zinc blende GaP, O_{P}–O_{P} complex, charge -2, C1 symmetry, local vibrational mode: the highest of 5, mainly a stretch of Ga-O / DFT (r2SCAN) (remark: the cell may be too small) / fraction of the mode's kinetic energy on the defect O atom that is closer to its nearest Ga: 0.87 / fraction of the mode's kinetic energy on a Ga atom 1.88 Å from the defect's O atom: 0.07 / fractional contribution to the mode's kinetic energy from the defect oxygen atom whose nearest gallium neighbour is further away: 0.03 / squared amplitude of the normalized mass-weighted eigenvector on a P atom close to the defect: 0.02 / angle of the motion from a ⟨110⟩ direction for the defect's O with the shorter distance to its nearest Ga: 10 °
Ti atom inserted into amorphous Ta39Al14N47, initial guess: largest voids, structure relaxed, mean across sites / DFT (r2SCAN) (remark: a learned potential made the glass) / net Bader charge on Ti at the saddle point of the lowest-barrier jump: 1.45 e / VB(Ti) at the TS of the lowest-Ea hop: 9.8 Å3 / local magnetic moment of Ti at the transition state of the lowest-barrier jump: 0.1 μB / d_min(Ti–X), X = any atom, at the lowest-energy-barrier saddle point: 1.98 angstrom